First-principles data

vdW-DF3-opt1 run on ScRh3Si7 (R-3c), Al substituting for Si (9-fold site), 1 in 28 finished: average DOS within approximately ±0.4 eV of the Fermi level = 0.122 states/eV per atom
HSE06 run on LaFeSi2 (Cmcm, no. 63), Al substituting for Si (5-fold site), sublattice concentration 1/16 finished: average DOS within approximately ±0.4 eV of the Fermi level = 0.381 states/eV per atom
r2SCAN run on Sc2AsO (R-3m, no. 166) finished: average DOS within approximately ±0.4 eV of the Fermi level = 0.373 states/eV per atom
rev-vdW-DF2 run on Ta2Ti6Si5Ge3 (Pm), Zr substituting for Ta (next to 3 Ge, 5 Si, 2 Ta and 2 Ti), 1 in 4 finished: average DOS within approximately ±0.4 eV of the Fermi level = 0.586 states/eV per atom
optB86b-vdW run on CoTeS2 (R-3m), P substituting for S, 25% P finished: average DOS within approximately ±0.4 eV of the Fermi level = 0.634 states/eV per atom
MS0 run on YRh2Ga2 (Cmme, no. 67) finished: average DOS within approximately ±0.4 eV of the Fermi level = 0.471 states/eV per atom
HSE06 run on MgAu14Cu (P4/mmm), Zn substituting for Au (site 4 of 5), 1 in 28 finished: average DOS within approximately ±0.4 eV of the Fermi level = 0.245 states/eV per atom
vdW-DF run on Ba4InO (I41/a) finished: average DOS within approximately ±0.4 eV of the Fermi level = 0.925 states/eV per atom
HSE06 run on In3Ga3Se8 (R-3m, no. 166), neutral Ga on the Se site (next to 2 Ga and 2 In), periodic cell with 28 atoms finished: average DOS within approximately ±0.4 eV of the Fermi level = 0.132 states/eV per atom
r2SCAN run on SrPdAuSn2 (Cmme), Sb substituting for Sn (4-fold site), 1 in 12 finished: average DOS within approximately ±0.4 eV of the Fermi level = 0.406 states/eV per atom
rev-vdW-DF2 run on L12 FePd3 (remark: doubtful: the average over energy may be far from the value at the Fermi level itself, and can even change the other way) finished: average DOS within approximately ±0.4 eV of the Fermi level = 1.084 states/eV per atom, spin polarisation in the vicinity of the Fermi level = -51.70 %
HSE06 run on Sn5Ge7 (P-4m2, no. 115), B substituting for Ge (site 4 of 4), sublattice concentration 1/14 finished: average DOS within approximately ±0.4 eV of the Fermi level = 0.114 states/eV per atom
LDA run on BaFeNiP2O8 (R3, no. 146) finished: average DOS within approximately ±0.4 eV of the Fermi level = 0.489 states/eV per atom, spin polarisation in the vicinity of the Fermi level = -99.99 %, highest spin magnetic moment among all atomic sites = 3.705 Bohr magnetons
PBEsol run on SnGe4Si9 (R3m, no. 160), neutral Si monovacancy (site 5 of 9), periodic cell with 42 atoms finished: average DOS within approximately ±0.4 eV of the Fermi level = 0.155 states/eV per atom
PBEsol run on Cu10Sn5Te13I2 (P1, no. 1), dopants close together (remark: doubtful: the average over energy may be far from the value at the Fermi level itself, and can even change the other way) finished: average DOS within approximately ±0.4 eV of the Fermi level = 0.364 states/eV per atom
GFN1-xTB (tight binding) run on Ge5Si2C9 (Pm, no. 6), neutral C monovacancy (site 1 of 9), periodic cell with 32 atoms finished: average DOS within approximately ±0.4 eV of the Fermi level = 0.200 states/eV per atom
LDA run on Sn6Sb2TeSe3 (P-1, no. 2) finished: average DOS within approximately ±0.4 eV of the Fermi level = 0.494 states/eV per atom
r2SCAN run on Hf3Zr3NbN8 (R-3m, no. 166), vanadium substituting for Zr, sublattice concentration 1/6 finished: average DOS within approximately ±0.4 eV of the Fermi level = 0.273 states/eV per atom, spin polarisation in the vicinity of the Fermi level = -2.06 %, total magnetization of the cell = 2.154 Bohr magnetons, highest spin magnetic moment among all atomic sites = 1.903 Bohr magnetons
r2SCAN run on Ni3Sn (P63/mmc), Co substituting for Sn, 1 in 6 finished: average DOS within approximately ±0.4 eV of the Fermi level = 0.891 states/eV per atom, spin polarisation in the vicinity of the Fermi level = -33.67 %, highest spin magnetic moment among all atomic sites = 2.223 Bohr magnetons
r2SCAN run on Fe4Al3B2 (P4/mmm, no. 123), Si substituting for Al (next to 2 Al, 4 B and 8 Fe), sublattice concentration 1/12 finished: average DOS within approximately ±0.4 eV of the Fermi level = 0.341 states/eV per atom
HSE06 run on TaRh (P4/nmm), Mo substituting for Ta, 1 in 16 finished: average DOS within approximately ±0.4 eV of the Fermi level = 0.619 states/eV per atom
HSE06 run on Cu2InBi2Se2O4 (I4/mmm), Sn substituting for In, 1 in 4 finished: average DOS within approximately ±0.4 eV of the Fermi level = 0.175 states/eV per atom
r²SCAN+SOC run on W2Si (Fddd, no. 70) finished: average DOS within approximately ±0.4 eV of the Fermi level = 0.469 states/eV per atom
PBEsol run on MgLa3Al2 (P4/mmm), Ga substituting for Al, 1 in 8 finished: average DOS within approximately ±0.4 eV of the Fermi level = 0.761 states/eV per atom
WC run on Ca2MgGa3Al4 (P-4m2), neutral B interstitial, 30-atom cell finished: average DOS within approximately ±0.4 eV of the Fermi level = 0.305 states/eV per atom
r²SCAN+D3(BJ) run on NbMo3Se8 (P-6m2), neutral Mo vacancy (site 1 of 2), 36-atom cell finished: average DOS within approximately ±0.4 eV of the Fermi level = 0.446 states/eV per atom
PBEsol run on YCu2AlGa (Fmm2, no. 42) finished: average DOS within approximately ±0.4 eV of the Fermi level = 0.484 states/eV per atom, mixing energy relative to YCu2Ga2 and YCu2Al2 in the I4/mmm structure = -2.614 meV per atom
OFR2 run on LaRuIrAs2 (I-4m2, no. 119) finished: average DOS within approximately ±0.4 eV of the Fermi level = 0.540 states/eV per atom
PBEsol run on Mo2CoIr2Si4 (Imm2, no. 44) finished: average DOS within approximately ±0.4 eV of the Fermi level = 0.522 states/eV per atom, mixing energy relative to Mo2Co3Si4 and Mo2Ir3Si4 in the Imm2 structure = 24.12 meV per atom
r²SCAN+SOC run on BaMgCu2Si2 (P-3m1, no. 164) finished: average DOS within approximately ±0.4 eV of the Fermi level = 0.432 states/eV per atom
LDA run on TiMo2S6 (Cm, no. 8) finished: average DOS within approximately ±0.4 eV of the Fermi level = 0.404 states/eV per atom
HISS run on Co2AgAl3 (P4/mmm, no. 123) finished: average DOS within approximately ±0.4 eV of the Fermi level = 0.210 states/eV per atom